When the gas-phase reaction W(CO)5(PH3) → W(CO)5 + PH3 is calculated with a collision-limit estimate on CCSD(T)//PBE0-D3(BJ) (remark: not checked against measurements), the upper bound on log10(k∞/s⁻¹) at 200 °C is -0.4, the upper bound on log10(k∞/s⁻¹) at 300 °C is 2.8 and the upper bound on log10(k∞/s⁻¹) at 400 °C is 5.0.